{"compound": "clean monoclinic HfO2(-111) surface", "system": "ligand transfer O* + SOCl2 → O-SOCl* + Cl*, which hands Cl to a top Hf atom (originally bonded to 6 O), surface area of 1.31 nm² per cell", "method": "transition-state theory on rev-vdW-DF2//r2SCAN+rVV10", "remark": "not checked against measurements; a higher saddle may lie on the way; the ligand ends on another atom; the saddle covers only a later part of the step", "log10 of the rate constant of crossing the barrier in s⁻¹ (from the adsorbed state, 150 °C)": 11.4, "log10 of the rate constant of crossing the barrier in s⁻¹ (from the adsorbed state, 250 °C)": 11.6, "log10 of the rate constant of crossing the barrier in s⁻¹ (from the adsorbed state, 350 °C)": 11.8}
{"compound": "unmodified silver (111)", "system": "ordered monolayer of the carboxylic acid C5H10O2 (R-COOH → RCOO* + ½ H2, R = butyl)", "method": "BEEF-vdW on rev-vdW-DF2 geometries", "remark": "this kind of calculation missed its lab check", "packing density with the lowest energy per molecule (out of 3.97, 4.63 and 5.56) [molecules/nm²]": 3.97}
{"compound": "reaction NH2* + O* → NH* + OH* on Al-terminated γ-TiAl(110)", "method": "r2SCAN+rVV10//rev-vdW-DF2", "remark": "the same calculation in rev-vdW-DF2 missed its lab check; the saddle has no imaginary mode on a rigid slab; a lower minimum lies just before the saddle; the slab's lower magnetic state isn't used", "activation barrier from the separately adsorbed reactants [eV]": 1.08}
{"compound": "α-quartz SiO2", "space_group": "P3221, #154", "system": "B_Si-Ge_Si complex, charge 0, spin 1/2, about C1 symmetry, nucleus: Ge with 4 O at 1.72 to 1.77 Å, part of the defect, 1.77 Å from the atom with the most spin", "method": "r2SCAN on HSE06 geometries", "remark": "the isotropic part lacks core polarization", "isotropic ⁷³Ge hyperfine coupling a [MHz]": 24.5, "axial ⁷³Ge hyperfine coupling b (A∥ = a + 2b) [MHz]": 0.48}
{"compound": "the gas-phase ion-pair formation e⁻ + AlCl(OH) → AlCl⁺ + OH⁻ + e⁻", "method": "CCSD(T)//ωB97X-D3(BJ)", "remark": "not checked against measurements", "thermochemical threshold energy at 0 K [eV]": 10.87}
{"compound": "bare Pt(111) slab", "system": "reaction HfCl4 → HfCl3* + Cl* at a full inhibitor layer of (dimethylamino)trimethylsilane (bound by SiMe3(NMe2) → SiC5H14N* + ½ H2; 1.8 per nm²), less one molecule per cell,, A = 1.67 nm² per cell", "method": "r2SCAN+rVV10", "remark": "an unconfirmed saddle", "Bader charge of the reacting Pt atom at the transition state [e]": 0.12, "Bader charge of the reacting Hf atom at the transition state [e]": 2.28, "Bader charge of the reacting Cl atom at the transition state [e]": -0.45}
{"compound": "InGaZnO4 in a low-density amorphous state at 5.24 g/cm³", "system": "O atom (bonded to 2 In and 1 Ga; to 3 In and 1 Ga without the defect; 1.62 Å from the defect) at an O vacancy holding two H (charge +2; as one H on metal and a hydroxyl; the missing O was bonded to 2 Ga and 1 Zn; nearest metals Ga at 1.9 Å, Ga at 1.9 Å, Zn at 2.6 Å, In at 3.6 Å and Ga at 3.8 Å)", "method": "DFT-r2SCAN", "remark": "not checked against measurements; a learned potential made the glass; without the cell's charged background, about 0.2 eV higher per unit of positive charge; with the core hole its sign may differ", "initial-state O 1s binding-energy shift (relative to its element's mean in the defect-free film) [eV]": -0.24, "initial-state O 1s binding-energy shift (relative to the same atom without the defect) [eV]": -0.21}
{"compound": "P at the Σ11 (113)[1-10] symmetric tilt grain boundary in fcc Ir", "system": "substituting on the most open Ir site, one solute atom per 0.86 nm²", "method": "DFT-r2SCAN", "remark": "this method missed its lab check", "segregation energy from a substitutional site in bulk Ir (negative if bound) [eV]": -0.30}
{"compound": "pristine (0001) facet of β-phase Si3N4", "system": "N atom (in C9H24HfN3; bonded to 2 C and Hf, and to Si of the surface; N-C 1.50 to 1.51 Å, N-Hf 2.21 Å, N-surface Si 1.96 Å) of the adsorbed product of the step Hf(NEtMe)4 → Hf(NEtMe)3* + NEtMe*, adsorption density 0.67 nm⁻²", "method": "PBEsol ΔSCF on r2SCAN+rVV10 geometries", "remark": "its lab check passed, but had no case like this; the surface is metastable, as it has a lower form; the product may have lower forms", "core-level N 1s binding energy (from the vacuum level of the adsorbate-free surface, calibrated to one measured line) [eV]": 405.91, "core-level N 1s binding-energy shift (relative to the substrate's own line) [eV]": 3.10}
{"compound": "nitrogen at the symmetric [1-10] tilt boundary Σ3 (112) of fcc copper", "system": "1.6 solutes per nm² of boundary", "method": "DFT-PBEsol", "remark": "the same calculation in r2SCAN missed its lab check", "segregation energy from its most stable site in bulk Cu (negative if bound) (most stable site) [eV]": -0.37}
{"compound": "substrate-free ZrO2 film with a thickness of 8 cation layers, cut parallel to the (101) plane of the polar Pca21 crystal", "system": "polar c axis, 3 O replaced with F (2 F per O) on each face of a 37 Å² surface cell", "method": "r2SCAN+rVV10", "remark": "not checked against measurements; it may have no barrier to the lower form; only metastable", "mean bond length of O bound to 3 cations (at the polarization's negative face) [Å]": 2.12, "mean Bader charge of O bound to 3 cations (at the polarization's negative face) [e]": -1.29}
{"compound": "AlN(10-10), with one F on each top Al and one H on each top N", "system": "recoil ejection of NH from the surface, 0.93 nm² cell, 0 K, initial velocity along the outward normal given to the whole NH unit, which is anchored by 3 N-Al bonds and whose N sits 1.60 Å below the top atom", "method": "RPBE on r2SCAN geometries", "remark": "not checked against measurements", "frozen-atom removal energy (to take neutral NH far away with every atom frozen) [eV]": 7.24}
{"compound": "Sn_2 on clean distorted-cubic TaN(100)", "system": "most stable configuration found, no reaction with the surface", "method": "RPBE", "remark": "the same calculation in r2SCAN+rVV10 missed its lab check; a soft, vacancy-free slab, unlike the real crystal", "binding energy per atom against isolated adatoms (positive if bound) [eV]": 0.03, "energy to detach one atom as an isolated adatom [eV]": 0.05, "binding energy per atom against free atoms (positive if bound) [eV]": 2.69}
{"compound": "gas-phase reaction ZrI4 → ZrI3 + I", "method": "a collision-limit estimate on PBE0-D3(BJ)", "remark": "not checked against measurements", "log10 of an upper bound on the high-pressure rate constant in s⁻¹ (200 °C)": -18.5, "log10 of an upper bound on the high-pressure rate constant in s⁻¹ (300 °C)": -12.2, "log10 of an upper bound on the high-pressure rate constant in s⁻¹ (400 °C)": -7.8}
{"compound": "gaseous CF4", "system": "name: carbon tetrafluoride", "method": "B2GP-PLYP-D3(BJ)//ωB97X-D3(BJ)", "remark": "not checked against measurements", "adiabatic ionization energy (the cation is in loosely held pieces) [eV]": 14.34}
{"compound": "amorphous indium gallium oxide with an atomic In:Ga ratio of 2:1", "system": "O atom (bonded to 4 In; 3.70 Å from the defect) at an O vacancy (charge +2; the missing O was bonded to 3 In and 1 Ga; nearest metals Ga at 2.1 Å, In at 2.4 Å, In at 2.6 Å, Ga at 3.2 Å and In at 3.3 Å)", "method": "DFT-r2SCAN", "remark": "such values missed their lab check; a learned potential made the glass", "quadrupole coupling C_Q of ¹⁷O [MHz]": 2.92, "field-gradient asymmetry η": 0.35}
{"compound": "oxygen-deficient antipolar Pbca Hf0.5Zr0.5O2 with cation fractions of 3.12% Ga and 3.12% Sc compensated by vacancies at 1.56% of the oxygen positions", "system": "fully relaxed, single Hf15Zr15GaScO63 SQS", "method": "DFT-PBEsol", "remark": "not checked against measurements", "energy relative to the polar Pca21 phase [meV per formula unit]": -10.6}
{"compound": "dissociation of adsorbed SiHF into adsorbed SiH and an adsorbed F atom on Ni-terminated δ-Ni2Si(100) (axes b < a < c)", "method": "optB88-vdW//rev-vdW-DF2", "remark": "not checked against measurements", "reaction energy (each species adsorbed separately) [eV]": 0.59}
{"compound": "the gas-phase dissociative ionization e⁻ + MoCl2(OEt) → MoCl(OEt)⁺ + Cl + 2 e⁻", "method": "ωB97M-V//ωB97X-D3(BJ)", "remark": "not checked against measurements", "thermochemical threshold energy at 0 K [eV]": 11.58}
{"compound": "amorphous In-Ga-Zn oxide (In:Ga:Zn = 5:1:6)", "system": "mean spectrum of 32 random O atoms, defect-free, 1 eV broadening, energy scale calibrated to ZnO's measured peak", "method": "r2SCAN with a full core hole", "remark": "not checked against measurements; a learned potential made the glass", "peak cross-section of the O K-edge absorption (the only peak) [Mb]": 0.91}
{"compound": "added Cu atom in a-Ni55W45", "system": "seeded in the largest open-volume sites and relaxed, site-averaged", "method": "RPBE on r2SCAN geometries", "remark": "not checked against measurements; a learned potential made the glass", "solution energy (against bulk Cu) [eV]": 0.40, "solution energy at the easiest hop's saddle (against bulk Cu) [eV]": 2.06}
{"compound": "Cu2O(100) surface bearing 5.6 bridging OH groups per nm², representing the native oxide of copper", "system": "reaction HfCl4 → HfCl3* + Cl* at a full inhibitor layer of butanethiol (bound by BuSH + OH* → C4H9S* + H2O; 5.6 per nm²), less one molecule per cell,, A = 1.43 nm² per cell", "method": "HSE06-D3(BJ)//r2SCAN+rVV10", "remark": "not checked against measurements; a product has no bond to the surface, and might desorb; a surface atom is drawn up, over an unknown barrier", "reaction energy (from the separated reactants to the adsorbed products) [eV]": -1.34}
{"compound": "Ni + Tl system (two neutral atoms in free space)", "system": "classical trajectories on the repulsive branch of the lowest potential curve found, Tl impinging on stationary Ni, laboratory impact energy", "method": "scalar-relativistic r2SCAN", "remark": "not checked against measurements", "nuclear stopping cross section (at 448 eV) [eV Å²]": 726, "nuclear stopping cross section (at 1345 eV) [eV Å²]": 1390, "nuclear stopping cross section (at 4482 eV) [eV Å²]": 2600, "nuclear stopping cross section (at 13446 eV) [eV Å²]": 4360}
{"compound": "KHg2-type SrAl2", "system": "structure optimized with r2SCAN, axes chosen so that b > c > a", "method": "r2SCAN + spin-orbit coupling", "ballistic conductance per area (across the (001) plane) [×10¹⁵ S/m²]": 0.119, "ballistic conductance per area (across the (100) plane) [×10¹⁵ S/m²]": 0.179, "ballistic conductance per area (across the (010) plane) [×10¹⁵ S/m²]": 0.0997, "ballistic conductance per area (across the (110) plane) [×10¹⁵ S/m²]": 0.165, "ballistic conductance per area (across the (101) plane) [×10¹⁵ S/m²]": 0.169, "ballistic conductance per area (across the (011) plane) [×10¹⁵ S/m²]": 0.115}
{"compound": "gas-phase dissociative ionization e⁻ + TaO(OMe)2 → TaO(OMe)⁺ + OCH3 + 2 e⁻", "method": "r2SCAN-D4//ωB97X-D3(BJ)", "remark": "not checked against measurements", "thermochemical threshold energy at 0 K [eV]": 12.10}
{"compound": "bare (0001) surface of α-Al2O3", "system": "surface Al atom (bonded to 3 O, and to N of the adsorbate; 0.3 Å above the adsorbate-free surface's top heavy atom) beside intact adsorbed SiH2(NHtBu)2, adsorption density 0.73 nm⁻²", "method": "PBEsol ΔSCF on r2SCAN+rVV10 geometries", "remark": "its lab check passed, but had no case like this; partly dissociated, with a bond stretched by over 18%; a bond of the surface opens", "core-level Al 2p3/2 binding-energy shift (relative to the substrate's own line) [eV]": -0.71}
{"compound": "amorphous InGaZnO_x (In/Ga/Zn molar ratio 1/3/2)", "system": "O atom (bonded to 1 In, 1 Ga and 2 Zn; 2.75 Å from the defect) at interstitial H (charge -1; as a hydroxyl; nearest metals Zn at 2.4 Å, Zn at 2.5 Å, Zn at 2.8 Å, In at 2.9 Å and Ga at 2.9 Å)", "method": "DFT-r2SCAN", "remark": "such values missed their lab check; a learned potential made the glass; metals trap two of the electrons, and in HSE06 such forms are almost never as stable as charge +1", "quadrupole coupling C_Q of ¹⁷O [MHz]": -2.67, "field-gradient asymmetry η": 0.64}
{"compound": "hydroxylated MgO(111) with 13.1 bridging OH/nm², plus 8.7 adsorbed HF/nm²", "system": "surface area of 0.92 nm² per cell", "method": "rev-vdW-DF2//r2SCAN+rVV10", "remark": "a rebuilt layer, which a real surface needn't reach", "shift of the vacuum level from the unmodified surface (against the potential deep in the slab) [eV]": 3.21}
{"compound": "Ta", "space_group": "Im-3m", "method": "DFT-r2SCAN", "remark": "not checked against measurements", "Fermi surface area summed over both spins [Å⁻²]": 70.6, "mean Fermi velocity [×10⁵ m/s]": 6.94, "density of states at the Fermi level [states/(eV atom)]": 1.22}
{"compound": "TiO2 in the rutile structure with Al on 2 of the Ti sites and 1 O site left vacant in 8 formula units", "system": "single-domain epitaxial (110) film at 0 K, biaxial strain of -1%, fixed cell, most stable of the arrangements tested, Cm phase, ideal rutile frame with a ≤ b", "method": "DFT-PBEsol", "remark": "the same calculation in r2SCAN+rVV10 missed its lab check; the cell is polar, so this may be a frozen ferroelectric's response; r2SCAN+rVV10 missed a lab check of how strain shifts anatase's soft mode; undoped rutile TiO2 comes out much too soft", "polarization induced by 1 MV/cm (normal to the film, in the softer sense) [μC/cm²]": 2.26, "energy density stored at 1 MV/cm (normal to the film, in the softer sense) [J/cm³]": 1.13}
{"compound": "L12 NaPb3", "system": "DFT-r2SCAN optimised crystal structure", "method": "DFT-r2SCAN", "ballistic conductance per area (across the (001) plane) [×10¹⁵ S/m²]": 0.688, "ballistic conductance per area (across the (110) plane) [×10¹⁵ S/m²]": 0.744, "ballistic conductance per area (across the (111) plane) [×10¹⁵ S/m²]": 0.759}
{"compound": "As dangling bond (backed by one Al, one Ga and one In) near the interface of Al2O3 on As-terminated In0.5Ga0.5As(001)", "system": "1.1 Å into the In0.5Ga0.5As from interface 1, the upper As-terminated (001) face of In0.5Ga0.5As against Al2O3, total charge 0, reaction: As-H → bare As + H in a nearby bond", "method": "DFT-r2SCAN", "remark": "one path at one site in one model; the bonds that change differ from those named; only H's modes are counted; not checked against measurements", "zero-point correction to the forward barrier (with hydrogen) [eV]": -0.106, "zero-point correction to the forward barrier (with deuterium) [eV]": -0.075, "zero-point correction to the reverse barrier (with hydrogen) [eV]": -0.095, "zero-point correction to the reverse barrier (with deuterium) [eV]": -0.067, "zero-point correction to the reaction energy (with hydrogen) [eV]": -0.011, "zero-point correction to the reaction energy (with deuterium) [eV]": -0.008}